First-principles data

CrTaO4 (I41md) by derived from displacements and Berry phases for the dielectric response (r2SCAN+U) => lowest polar phonon frequency 113 cm-1